Computed values

| crystal | symmetry | theory | result |
|---|---|---|---|
| Ge2 Sc2 Zn1 | P4/mbm, #127 | DFT (r2SCAN) | Ge–Ge nearest-neighbor distance 2.45 Å; first-neighbor distance r(Zn–Ge) 2.64 Å; first-neighbor distance r(Sc–Ge) 2.73 Å |
| Al1 Mg2 Zn3 | R-3m, #166 | DFT (r2SCAN) | 3d orbital population per Zn atom (occupied states) 10; centroid of the occupied Zn 3d PDOS (E_F = 0) -8.09 eV; 3p orbital population per Al atom (occupied states) 3.6; centroid of the occupied Al 3p PDOS (E_F = 0) -3.87 eV |
| Cu1 Hf2 Pt9 | P4/mmm, #123 | DFT (r2SCAN) | G 91.2 GPa; modulus of elasticity in tension 243 GPa; Poisson's ratio 0.33; crystal density 19.4 g/cm³; incompressibility K 244 GPa; A^U 0.38 |
| Al3 Er1 | R-3m, #166 | DFT (r2SCAN) | real part of the dielectric function at 633 nm -1.1; absorptive part ε_2 of the complex permittivity for 633 nm light 33 |
| Cl9 K3 Mn2 Sn1 | P-3m1, #164 | r2SCAN+U+rVV10 | net magnetization 0.00 μB per atom |
| La2AgAl | Pmm2 | DFT (r2SCAN) | CIELAB lightness L* 83; a* -3; CIELAB b* 5; CIE 1976 a,b chroma 6 |
| LiHgPu2O8 | Cmmm | DFT (r2SCAN) | theoretical bandgap 0.27 eV |
| C4H10CuN12 | P2_1/c, #14 | r2SCAN+rVV10 | VBM offset between the two spin channels 0.32 eV; spin splitting between the conduction band edges 2.24 eV |
| LaPdGa3 | I4mm | DFT (r2SCAN) | DOS at the Fermi level 0.41 per eV per atom |
| ZrAuZn | Immm | DFT (r2SCAN) | DOS at the Fermi level (SOC included) 0.46 per eV per atom |
| BaNiRh2 | R-3m | DFT (r2SCAN) | ΔE_f -0.09 eV per atom |
| Bi3 C2 Sc7 | Cmmm, #65 | DFT (r2SCAN) | volume scaling exponent of the magnetic moment 0.82; incompressibility K 72.6 GPa |